DFT results

Compound, Space group, Theory, Result
AgCuPd₂, No. 123, r2SCAN, average volume per atom 14.6 Å^3/atom
BaS₄Sc₂, No. 62, r2SCAN, conduction-band effective mass along b 0.34 mₑ; electron effective mass along the c axis 0.88 mₑ; m_e* along a 1.3 mₑ
BCaLaO₄, No. 62, r2SCAN, principal EFG component V_zz at the Ca site -4.83 ×10²¹ V/m²; η_Q(Ca) 0.56; Ca quadrupolar coupling constant C_Q (absolute value) 4.77 MHz; highest zero-field quadrupole resonance frequency of the Ca nuclei 0.988 MHz; principal EFG component V_zz at the La site 15.2 ×10²¹ V/m²; η_Q(La) 0.05
hydrogen fluoride, No. 63, r²SCAN+rVV10, band-gap shift per unit pressure 106 meV/GPa; theoretical band gap volume deformation potential -1.76 eV; theoretical derivative of the smallest direct gap with respect to ln V -1.76 eV; bulk modulus (K) 16.6 GPa
AlInSr, No. 12, r2SCAN, theoretical energy band gap 0.00 eV
Cs₃F₇U, No. 8, r²SCAN+U, net magnetic moment μ 0.18 μB per atom
AgMgPt₂, No. 123, r2SCAN, average volume per atom 15.8 Å^3/atom
Co2Al, Cmcm, r2SCAN, net magnetic moment μ 0.95 μB per atom
C₁₃H₇Cl₂N₂O₂, No. 2, r²SCAN+rVV10, electron density-of-states effective mass 11 mₑ; effective density of states for electrons at room temperature 8.6e+20 per cm³; ΔE to next CB (same spin) 1.54 eV; valence-band hole effective mass 26 mₑ; DOS effective mass m*_DOS (holes) 13 mₑ; effective density of states at the valence band edge at room temperature 1.1e+21 per cm³
Al₂Sn₅Sr₅, No. 12, r2SCAN, N(E_F) 0.41 per eV per atom
C₂SU₂, No. 15, r2SCAN, μ_C 0.00 μB
Mg₃Pt₂Sc₃, No. 189, r2SCAN, elastic shear modulus 26.5 GPa; Young modulus 71.8 GPa; Poisson's coefficient ν 0.36; density 6.08 g/cm^3; bulk modulus (K) 83.5 GPa; universal anisotropic index 0.04